Simulation summary

crystal & space group & system & theory & remark & formation energy with the Fermi level at midgap [eV] \\
\hline
monoclinic BaMo3O10 & P21/c & Nb at the Mo position, at (0.33, 0.65, 0.63), Wyckoff 4e, for the growth condition that minimizes the defect's E_f & r²SCAN with HSE06 band edges & further charges may be stable & 1.39 \\
pseudowollastonite-type BaGeO3 & - & Co at the Ge position, at (0.12, 0.46, 0.25), Wyckoff 8f, defect E_form minimized over allowed chemical potentials & r²SCAN with HSE06 band edges & - & 0.97 \\
tetragonal Pr2O2Te & I4/mmm & N at the O position, optimal growth conditions for forming the defect & r²SCAN with HSE06 band edges & further charges may be stable & 0.42 \\
rhombohedral TlDySe2 & R-3m & Mn at the Dy position, optimal growth conditions for forming the defect & r²SCAN+rVV10 with HSE06 band edges & further charges may be stable & -0.50 \\
orthorhombic Ba2Nb2O7 & Cmc21 & La at the Ba position, at (0, 0.2, 0.43) on Wyckoff site 4a, growth optimized to form this defect & r²SCAN with HSE06 band edges & further charges may be stable & -1.52 \\
V2Te2O9 & P21/c & Si on V's site, site 4e at 0.29 0.54 0.26, in the growth that favours it most & r²SCAN with HSE06 band edges & - & 2.20 \\
NaHf2(AsO4)3 & R-3c & As on Hf's site, in the growth that favours it most & r²SCAN with HSE06 band edges & further charges may be stable & 1.38 \\
orthorhombic NaW2O5(AsO4) & P212121 & Mo at the As position, optimal growth conditions for forming the defect & r²SCAN with HSE06 band edges & further charges may be stable & -0.43 \\
orthorhombic Hf2N2S & Immm & O at the N position, optimal growth conditions for forming the defect & r²SCAN with HSE06 band edges & further charges may be stable & -0.28 \\
BaGaF5 & P212121 & Mg on Ga's site, in the growth that favours it most & r²SCAN with HSE06 band edges & further charges may be stable & -0.80 \\
orthorhombic Lu2ZrO5 & Cmcm & Hf at the Lu position, optimal growth conditions for forming the defect & r²SCAN with HSE06 band edges & - & -1.28 \\
orthorhombic Ba2Bi2O7 & Imma & W at the Bi position, 4b position, fractional coordinates 0, 0, 0.5, equilibrated with the material's decomposition products & r²SCAN with HSE06 band edges & further charges may be stable & -0.19 \\
Lu3B5O12 & Pmna & Ge on B's site, site 4h at 0 0.46 0.15, in the growth that favours it most & r²SCAN with HSE06 band edges & further charges may be stable & 1.13 \\
monoclinic V2O3(SeO3)2 & P21/c & Nb at the vanadium position, at (0.39, 0.13, 0.63), Wyckoff 4e, for the growth condition that minimizes the defect's E_f & r²SCAN+rVV10 with HSE06 band edges & - & 0.40 \\
rhombohedral BaAl2O(BO3)2 & R32 & La at the Ba position, optimal growth conditions for forming the defect & r²SCAN with HSE06 band edges & further charges may be stable & 0.46 \\
pre-perovskite PbTiO3 & I4/m & Ti on Pb's site, in the growth that favours it most & r²SCAN with HSE06 band edges & further charges may be stable & 0.41 \\
monoclinic ordered CaHf0.5Zr0.5O3 & P21/c & Zr-on-Hf antisite, optimal growth conditions for forming the defect & r²SCAN with HSE06 band edges & further charges may be stable & 0.00 \\
monoclinic TiAs2O7 & C2/c & Ti interstitial, optimal growth conditions for forming the defect & r²SCAN with HSE06 band edges & further charges may be stable & 1.16 \\
Ba6Sc2Al4O15 & P2/c & La on Ba's site, site 4g at 0.5 0.25 0.58, in the growth that favours it most & r²SCAN with HSE06 band edges & - & -1.11 \\
orthorhombic HfO2 & Pca21 & O interstitial, optimal growth conditions for forming the defect & r²SCAN with HSE06 band edges & - & 1.17 \\
monoclinic CdPtGeO5 & C2/c & O interstitial, chemical potential limit: equilibrium with host decomposition phases & r²SCAN with HSE06 band edges & further charges may be stable & 1.02 \\
orthorhombic ZnGaON & Pca21 & S at the N position, chemical potential limit: equilibrium with host decomposition phases & r²SCAN with HSE06 band edges & - & 0.82 \\
monoclinic Mg3Al14O24 & Cm & N at the O position, at (0.92, 0, 0.3) on Wyckoff site 2a, growth optimized to form this defect & r²SCAN with HSE06 band edges & - & 1.36 \\
Zn2Ti3O8 & P4332 & Nb on Ti's site, in the growth that favours it most & r²SCAN with HSE06 band edges & further charges may be stable & -1.22 \\